{"compound": "ErCuSi", "space_group": "P63/mmc", "system": "Lu substituting for Er, 1 in 8", "method": "DFT-PBEsol", "remark": "doubtful", "substitutional energy [eV]": 0.3}
{"compound": "Bi2Sb4Se4Te5", "space_group": "No. 1", "system": "Se_Sb (q = 0) (site 2 of 4), 30-atom simulation cell", "method": "N12", "remark": "doubtful", "net spin magnetic moment per cell [Bohr magnetons]": 0.001, "largest on-site spin moment [Bohr magnetons]": 0.000}
{"compound": "diiron phosphide (Fe2P)", "space_group": "No. 62", "system": "(100) surface plane, 11.0 Å thick film", "method": "rMS-RPBEl", "magnetic moment [Bohr magnetons per atom]": 1.0}
{"compound": "CrTa2", "space_group": "No. 139", "system": "Sb_Cr, 1-in-9 replacement", "method": "SevenNet-0 (machine-learned potential)", "substitutional energy [eV]": 0.5}
{"compound": "(10-10) ordered MgSe0.5Te0.5 surface", "space_group": "No. 166", "system": "10.4 Å thick film", "method": "MS2", "remark": "doubtful: it includes the strain energy of another functional's geometry", "surface formation energy [J/m^2]": 0.8}
{"compound": "(100) ordered CdSe0.5Te0.5 surface", "space_group": "No. 129", "system": "8.3 Å thick film", "method": "vdW-DF3-opt2", "ionization potential (IP) [eV]": 5.0}
{"compound": "(100) Al3Nb2 surface", "space_group": "No. 12", "system": "6.9 Å thick film", "method": "DFT-r2SCAN", "mean NN distance [angstrom]": 2.702, "film thickness measured between the outermost atomic centers [angstrom]": 5.944, "min. internuclear distance [angstrom]": 2.671}
{"compound": "Hf3B2Bi", "space_group": "No. 194", "system": "N_i (q = 0), 36-atom supercell, referenced to the pure elements", "method": "DFT (LDA)", "remark": "doubtful: it includes the strain energy of another functional's geometry", "defect formation enthalpy ΔHf [eV]": -1.8}